Calculated properties

Q: What does r²SCAN+SOC give for valence-band holes in SiAsS3 (C2/m)?
A: The Seebeck coefficient S at T = 300 K and doping concentration 1e+18 cm⁻³ is 617 μV/K, the Seebeck coefficient S at T = 300 K and doping concentration 1e+19 cm⁻³ is 420 μV/K, the Seebeck coefficient S at T = 300 K and doping concentration 1e+20 cm⁻³ is 228 μV/K and the Seebeck coefficient S at T = 300 K and doping concentration 1e+21 cm⁻³ is 69 μV/K.

Task: estimate the r²SCAN+SOC result for conduction-band electrons in C12H6N4O2Zn (Pc) (remark: The electrons are so heavy that they may hop rather than move in bands, which the calculation assumes).
Answer: Seebeck coefficient S at T = 900 K and doping concentration 1e+18 cm⁻³ -753 μV/K, Seebeck coefficient S at T = 900 K and doping concentration 1e+19 cm⁻³ -554 μV/K, Seebeck coefficient S at T = 900 K and doping concentration 1e+20 cm⁻³ -355 μV/K and Seebeck coefficient S at T = 900 K and doping concentration 1e+21 cm⁻³ -148 μV/K